First-principles data

At the r2SCAN level, LaPd4P2 (space group No. 136) shows a shear modulus μ of 37.0 GPa, a tensile modulus of 102 GPa, a Poisson's ratio ν of 0.38, a crystal density of 8.88 g/cc, a bulk modulus B of 143 GPa and an elastic anisotropy (universal index) of 1.2.
At the r2SCAN level, TaV2Rh (space group Ama2) shows a shear modulus μ of 112 GPa, a tensile modulus of 288 GPa, a Poisson's ratio ν of 0.29, a crystal density of 10.9 g/cc, a bulk modulus B of 232 GPa and an elastic anisotropy (universal index) of 0.40.
According to r2SCAN, Nb5Mo (space group P4/mmm) has a shear modulus μ of 37.4 GPa, a tensile modulus of 105 GPa, a Poisson's ratio ν of 0.41, a crystal density of 8.84 g/cc, a bulk modulus B of 188 GPa and an elastic anisotropy (universal index) of 1.8.
At the r2SCAN level, Cu3Se2F2 (space group No. 14) shows a shear modulus μ of 14.9 GPa, a tensile modulus of 40.3 GPa, a Poisson's ratio ν of 0.35, a crystal density of 5.38 g/cc, a bulk modulus B of 27.6 GPa and an elastic anisotropy (universal index) of 6.3.